DFT results

Q: What does PET-OMat-S (machine-learned potential) give for CaMgAg3AuIn2 in Cm (remark: doubtful)?
A: The ΔH_mix relative to CaMgAu4In2 (R-3m) and CaMgAg4In2 (R-3m) is 5.158 meV per atom.